First-principles data

[r2SCAN molecular dynamics] initially bare amorphous HfO₂ surface with O replaced by 2 Br (0.8 per nm²), recoil ejection of HfBr from the surface, kick along the outward normal to the group HfBr as a whole with ligands that it shared with its neighbours, which has 5 Hf-O and 1 Br-Hf bonds to the surface and whose Hf lies 1.65 Å below the highest atom, 1.19 nm² cell at 0 K, one trajectory after a recoil of 20.77 eV, the departing fragment being the kicked atoms with any ligands that hung on them, less any that have broken away (remark: a learned potential made the glass): E_kin,n of the outgoing fragment at 14.45 fs = 18.69 eV, E_kin,n of the outgoing fragment at 28.78 fs = 16.07 eV, E_kin,n of the outgoing fragment at 43.64 fs = 13.77 eV, E_kin,n of the outgoing fragment at 58.91 fs = 12.08 eV, E_kin,n of the outgoing fragment at 76.95 fs = 9.92 eV, E_kin,n of the outgoing fragment at 95.16 fs = 7.12 eV